Calculated properties

[DFT (r2SCAN)] AlNiSc(2 0 1) surface (space group Pnma), non-spin-polarized: surface energy = 1.7 J/m2